Calculations on LaCuGa2 (R-3m) (on the lattice of LaAuGa2) with HSE yield a D(E) averaged from about 0.2 eV below to about 0.2 eV above EF of 0.378 states/eV per atom and an average electron speed at the Fermi level of 6.429 10⁵ m/s.
Calculations on CrTi2 (Cmcm) (-0.5% equibiaxial strain in (001)) with SOGGA yield a D(E) averaged from about 0.2 eV below to about 0.2 eV above EF of 1.418 states/eV per atom, an E_strained − E_unstrained of 0.261 meV atom⁻¹ and a mean in-plane normal stress in the tension-positive convention of -0.927 GPa.
With r²SCAN, we obtain for WNb4 (I4/m) (+0.75% equibiaxial strain in (001)) a D(E) averaged from about 0.2 eV below to about 0.2 eV above EF of 1.137 states/eV per atom, an E_strained − E_unstrained of 1.449 meV atom⁻¹ and a mean in-plane normal stress in the tension-positive convention of 1.598 GPa.
With r2SCAN+rVV10, we obtain for Sn2S2SeTe (P3m1) (under uniaxial strain of -1% in the [1-100] direction) a D(E) averaged from about 0.2 eV below to about 0.2 eV above EF of 0.189 states/eV per atom.
With r²SCAN, we obtain for Sc2Y (R-3m) a D(E) averaged from about 0.2 eV below to about 0.2 eV above EF of 1.832 states/eV per atom, an average electron speed at the Fermi level of 2.028 10⁵ m/s, a direction-averaged Drude plasma frequency of 3.040 eV, a Drude ħω_p (ab-plane component) of 3.085 eV, a Drude ħω_p (c-axis component) of 2.947 eV and an orientation-averaged ρλ product of 12.76 10⁻¹⁶ Ω m².
With DFT-LDA, we obtain for LaNi4Ag (F-43m) a D(E) averaged from about 0.2 eV below to about 0.2 eV above EF of 1.081 states/eV per atom.
With HSEsol, we obtain for BiZrLa (P4/nmm) a D(E) averaged from about 0.2 eV below to about 0.2 eV above EF of 0.721 states/eV per atom.
Calculations on zirconium ditelluride (R-3m) (at p = 3 GPa) with DFT-LDA yield a D(E) averaged from about 0.2 eV below to about 0.2 eV above EF of 0.329 states/eV per atom and an average electron speed at the Fermi level of 5.565 10⁵ m/s.
With HSE, we obtain for Pd5CaSi (P4/mmm) a D(E) averaged from about 0.2 eV below to about 0.2 eV above EF of 0.202 states/eV per atom.
Calculations on Nb2BaNaO6 (P4/mmm) with BEEF-vdW yield a D(E) averaged from about 0.2 eV below to about 0.2 eV above EF of 0.195 states/eV per atom.
Calculations on Ta3TiSi2 (Fmm2) ((001) plane strained biaxially by +1.5%, remaining dimensions unchanged) with optB88-vdW yield a D(E) averaged from about 0.2 eV below to about 0.2 eV above EF of 0.641 states/eV per atom.
With GGA-PBEsol, we obtain for VWGe2Si2 (C2/m) (on the lattice of TaWGe2Si2) a D(E) averaged from about 0.2 eV below to about 0.2 eV above EF of 0.378 states/eV per atom, a direction-averaged Drude plasma frequency of 3.575 eV and an orientation-averaged ρλ product of 17.30 10⁻¹⁶ Ω m².
Calculations on ZnAu3Ag2 (P4/mmm) with HSE yield a D(E) averaged from about 0.2 eV below to about 0.2 eV above EF of 0.226 states/eV per atom, an isotropic shear modulus μ (Hill approximation) of 26.24 GPa, a VRH Young's modulus of 73.27 GPa, an elastic stiffness coefficient c11 of 154.9 GPa, an elastic stiffness coefficient c12 of 82.56 GPa and an elastic stiffness coefficient c13 of 113.2 GPa.
Calculations on AuCu2Al (Pmmm) (on the lattice of AuCu2Zn) with optB88-vdW yield a D(E) averaged from about 0.2 eV below to about 0.2 eV above EF of 0.297 states/eV per atom and an average electron speed at the Fermi level of 9.760 10⁵ m/s.
Calculations on Pd2V3 (I4/mmm) with revTPSS yield a D(E) averaged from about 0.2 eV below to about 0.2 eV above EF of 0.908 states/eV per atom.
With DFT-LDA, we obtain for MnCuN (P4/nmm) (at 12 GPa) a D(E) averaged from about 0.2 eV below to about 0.2 eV above EF of 0.404 states/eV per atom, a spin polarisation in the vicinity of the Fermi level of 22.00 % and a maximum atom-resolved spin moment of 2.548 μ_B.
With MS1, we obtain for NiAgRu2 (P4mm) a D(E) averaged from about 0.2 eV below to about 0.2 eV above EF of 1.084 states/eV per atom and an average electron speed at the Fermi level of 3.518 10⁵ m/s.
With r²SCAN, we obtain for CaHf2Ir2 (I4/mmm) a D(E) averaged from about 0.2 eV below to about 0.2 eV above EF of 0.631 states/eV per atom, a direction-averaged Drude plasma frequency of 3.731 eV, a Drude ħω_p (ab-plane component) of 3.387 eV, a Drude ħω_p (c-axis component) of 4.338 eV, an orientation-averaged ρλ product of 16.56 10⁻¹⁶ Ω m² and a bulk resistivity × MFP, basal plane of 19.48 10⁻¹⁶ Ω m².
With r2SCAN+SOC, we obtain for Sn4CuPd2 (R-3m) (at p = 2 GPa) a D(E) averaged from about 0.2 eV below to about 0.2 eV above EF of 0.339 states/eV per atom.
With HISS, we obtain for 211 MAX phase vanadium aluminum carbide ((10-10) plane strained biaxially by -1.5%, remaining dimensions unchanged) a D(E) averaged from about 0.2 eV below to about 0.2 eV above EF of 0.378 states/eV per atom, an E_strained − E_unstrained of 7.971 meV atom⁻¹ and a mean in-plane normal stress in the tension-positive convention of -8.054 GPa.
With r²SCAN, we obtain for Ga3Cu2Ca (P6/mmm) a D(E) averaged from about 0.2 eV below to about 0.2 eV above EF of 0.235 states/eV per atom.
With GGA-PBEsol, we obtain for AlZn2Ba2 (Immm) a D(E) averaged from about 0.2 eV below to about 0.2 eV above EF of 0.684 states/eV per atom, an isotropic shear modulus μ (Hill approximation) of 16.70 GPa, a VRH Young's modulus of 42.35 GPa, a VRH Poisson's ratio of 0.268, a polycrystalline longitudinal sound velocity of 3.239 km s⁻¹ and an aggregate shear-wave velocity VS of 1.824 km s⁻¹.
Calculations on PdSbAs (Pmn21) (-0.8% biaxial strain in the (001) plane) with r²SCAN yield a D(E) averaged from about 0.2 eV below to about 0.2 eV above EF of 0.378 states/eV per atom, an E_strained − E_unstrained of 1.781 meV atom⁻¹ and a mean in-plane normal stress in the tension-positive convention of -1.658 GPa.
With r2SCAN+D3(BJ)-ATM, we obtain for InPt2Sc (P63/mmc) a D(E) averaged from about 0.2 eV below to about 0.2 eV above EF of 0.563 states/eV per atom.
Calculations on MnSi2 (P6422) with HSE (remark: doubtful: the run may have ended in a false, metastable or unconverged electronic or spin state) yield a D(E) averaged from about 0.2 eV below to about 0.2 eV above EF of 0.127 states/eV per atom, a spin polarisation in the vicinity of the Fermi level of 97.69 % and a maximum atom-resolved spin moment of 1.375 μ_B.
With GGA-PBEsol, we obtain for PdSr3Ba (Pm-3m) a D(E) averaged from about 0.2 eV below to about 0.2 eV above EF of 0.802 states/eV per atom, an isotropic shear modulus μ (Hill approximation) of 11.21 GPa, a VRH Young's modulus of 28.42 GPa, an elastic stiffness coefficient c11 of 38.67 GPa, an elastic stiffness coefficient c12 of 11.20 GPa and an elastic stiffness coefficient c44 of 9.79 GPa.
With WC, we obtain for MoAs2 (C2/m) a D(E) averaged from about 0.2 eV below to about 0.2 eV above EF of 0.368 states/eV per atom.
With WC, we obtain for MgHfAg4 (Cmmm) a D(E) averaged from about 0.2 eV below to about 0.2 eV above EF of 0.413 states/eV per atom.
Calculations on Ga2Ti4VTa (I4/mmm) (-1% equibiaxial strain in (001)) with v2-sregTM yield a D(E) averaged from about 0.2 eV below to about 0.2 eV above EF of 1.150 states/eV per atom, a spin polarisation in the vicinity of the Fermi level of -10.49 % and a maximum atom-resolved spin moment of 1.255 μ_B.
With MS0, we obtain for Hf3CN2 (I4/mmm) a D(E) averaged from about 0.2 eV below to about 0.2 eV above EF of 0.225 states/eV per atom.
With GGA-PBEsol, we obtain for Ni4W (R-3m) (with the lattice vectors of WPd4) a D(E) averaged from about 0.2 eV below to about 0.2 eV above EF of 1.868 states/eV per atom, a spin polarisation in the vicinity of the Fermi level of -60.20 % and a maximum atom-resolved spin moment of 0.739 μ_B.
Calculations on Sc4Te3 (R-3m) (with the lattice vectors of Sc4Se3) with SCAN yield a D(E) averaged from about 0.2 eV below to about 0.2 eV above EF of 0.494 states/eV per atom.